First-principles data

- NaBiO2 (C2/c): r2SCAN Vzz(Na) -1.19 ×10²¹ V/m², EFG asymmetry parameter η at the Na site 0.05, absolute value of eQV_zz/h at the sodium nucleus 2.99 MHz, highest Na NQR frequency 1.50 MHz, Vzz(Bi) -58.7 ×10²¹ V/m², EFG asymmetry parameter η at the Bi site 0.77
- Zn3SnF8 (Cm): r²SCAN shifted to the HSE06 gap refractive index at 10° from [001] at a wavelength of 589 nm 1.55, index of refraction along b at a wavelength of 589 nm 1.57, n (λ = 589 nm, E at 18° to a) 1.59
- PdSe2S4Br2 (P-1): r²SCAN+rVV10 average QTAIM atomic volume of Pd 19.2 Å³, average QTAIM atomic volume of Se 21.9 Å³, average QTAIM atomic volume of S 24.8 Å³, average QTAIM atomic volume of Br 32.9 Å³
- Mn2Fe3SnP6O24 (P1): r²SCAN+U ΔEf -2.2 eV atom⁻¹
- Mo2MnCsO8 (C2/m): r²SCAN+U shifted to the HSE06 gap static index of refraction (electronic only) 1.83, high-frequency dielectric constant 3.36, n at 589 nm 1.88, double refraction at long wavelengths 0.053, double refraction for 589 nm light 0.056, Abbe number Vd 27
- Bi2OSe2 (P4/nmm): GW (G0W0@r²SCAN) calculated energy gap 1.2 eV
- TaV4B6 (Cmmm): r2SCAN ρλ product along the least favorable axis 15.8 ×10⁻¹⁶ Ω m²
- FeTeCl7 (P1): r²SCAN+U+rVV10 average QTAIM atomic volume of Fe 11.4 Å³, average QTAIM atomic volume of Te 18.7 Å³, average QTAIM atomic volume of Cl 31.8 Å³